Computed values

TiPbS2Se2 (space group P3m1), keeping the TiSnS2Se2 lattice / optB88-vdW / N(E) within ~0.2 eV of EF 0.292 states/eV per atom